Formula, Case, Method, Remark, Density of states within about 0.4 eV of the Fermi level [states/eV per atom]
TiPtS₃Te, freestanding sheet, DFT (PBEsol), doubtful, 0.261